Computed values

Al(N(CH3)2)Cp adsorbed on Al-terminated Ni2Al3(10-11) by rev-vdW-DF2 -> aluminum–carbon bond length in the adsorbate 2.00 Å